Simulation summary

With DFT-PBE, we obtain for Co2Te3 in R-3 a density of electronic states g(E) within roughly 0.2 eV on either side of the Fermi level of 0.703 states/eV per atom, a spin polarization near E_F of -26.41 % and a largest on-site spin moment of 0.814 μB.
With DFT (r2SCAN), we obtain for NbC in F4̄3m, #216 ([111] axis strained uniaxially by -0.75%) a density of electronic states g(E) within roughly 0.2 eV on either side of the Fermi level of 0.443 states/eV per atom, an avg. Fermi velocity v_F of 5.839 10⁵ m/s, a ΔE vs. the undeformed cell of 0.563 meV/atom and a uniaxial tensile stress (negative in compression) of -1.604 GPa.